Simulation summary

| crystal | system | method | remark | trap level Et − Ev (-/0) [eV] | trap depth Ec − Et (-/0) [eV] |
|---|---|---|---|---|---|
| diamond-cubic germanium | defect pair of H in an interstitial position and C at a substitutional site, spin state with total moment 1 μB for defect charge 0 and 0 μB for defect charge -1, metastable form of the defect at charge 0 | HSE06 | it has rearranged away from the named sites | 0.10 | 0.69 |